Zn₃In₂S₆ in P3m1, #156, n-type conduction; HSE06 + SOC; peak τ-scaled power factor σS²/τ at 600 K under the constraint abs(S) ≥ 100 μV K⁻¹: 4.2 ×10¹⁰ W/(m K² s); peak τ-scaled power factor σS²/τ at 900 K under the constraint abs(S) ≥ 100 μV K⁻¹: 6.9 ×10¹⁰ W/(m K² s)